pristine W(110), reaction ZrCp(NMe2)3 → C11H22N3Zr* + H* (by C-H scission; ZrCp(NMe2)3 = (cyclopentadienyl)tris(dimethylamido)zirconium), supercell area of 1.13 nm² by r2SCAN+rVV10 (remark: crowded by its periodic images) => Bader net atomic charge of the reacting W at the saddle point 0.17 e, Bader net atomic charge of the reacting C at the saddle point 0.15 e, Bader net atomic charge of the reacting H at the saddle point -0.14 e